Formula  Case  Method  Remark  Result
capacitor stack at 0 V (film: wurtzite ZnO (0001), both electrodes: Hf (0001))  8 cation planes, hcp Hf clamped to the film's in-plane lattice parameter, single-domain film  r²SCAN+rVV10  not checked against measurements; an interface reacted; a band edge is near the Fermi level in r2SCAN+rVV10, so carriers may spill into the film  out-of-plane zero-field polarization of the structure in the film's middle (counted from the layered hexagonal structure) 85.9 μC/cm²
Mo/o-Hf0.5Zr0.5O2/Mo stack in short circuit ((001)-oriented Pca2_1 film, (110)-oriented metal)  8 cation monolayers, chemically ordered alloy, epitaxially strained bcc Mo, ideal abrupt monodomain, nonpolar reference cubic fluorite, Al substituted for the electrode metal in the plane next to the film at the top interface, P pointing into the top interface  r²SCAN+rVV10  not checked against measurements  out-of-plane zero-field polarization of the structure in the film's middle (counted from cubic fluorite) 45.6 μC/cm²; electric displacement field in the film's middle 43.2 μC/cm²; out-of-plane strain in the film's middle (relative to the bulk at the same in-plane lattice) 0.3 %; mean out-of-plane polar cation-anion offset in the bulk 0.29 Å
MoN(0001)/w-Zn0.67Mg0.33O(0001)/MoN(0001) junction in short circuit with N termination of both electrodes  8 cation layers thick, ordered alloy with zigzag minority-cation chains, NiAs-type MoN strained to match the film, abrupt interfaces, single domain  r²SCAN+rVV10  not checked against measurements; an electrode reconstructed; carriers spilled into the film in r2SCAN+rVV10, so barriers and fields reflect a pinned band edge, not the interface  out-of-plane zero-field polarization of the structure in the film's middle (counted from the layered hexagonal structure) 80.3 μC/cm²; electric displacement field in the film's middle 79.3 μC/cm²
shorted capacitor of wurtzite Al0.67Sc0.33N (0001) on Pt(111) and under Zr-ended ZrN(111)  8 cation planes thick, ordered alloy with zigzag chains of the rarer cation, fcc Pt and rock-salt ZrN strained to fit the film, abrupt single-domain model, polarized toward the top interface  r²SCAN+rVV10  not checked against measurements  out-of-plane zero-field polarization of the structure in the film's middle (counted from the layered hexagonal structure) 98.0 μC/cm²; electric displacement field in the film's middle 94.3 μC/cm²; out-of-plane strain in the film's middle (relative to the bulk at the same in-plane lattice) -0.8 %; mean out-of-plane polar cation-anion offset in the bulk 0.50 Å
wurtzite-type Al0.67Sc0.33N(0001) capacitor with Ti-terminated TiN(111) electrodes at zero bias  8 cation planes, ordered alloy, zigzag minority-cation chains, rock-salt TiN matched to film, abrupt, single domain, Nb-for-metal swap in the first electrode plane at the top interface, polarized away from the top interface  r²SCAN+rVV10  not checked against measurements; the electrode is strained by up to 5.6%  out-of-plane zero-field polarization of the structure in the film's middle (counted from the layered hexagonal structure) 112.0 μC/cm²; electric displacement field in the film's middle 115.0 μC/cm²; out-of-plane strain in the film's middle (relative to the bulk at the same in-plane lattice) 0.8 %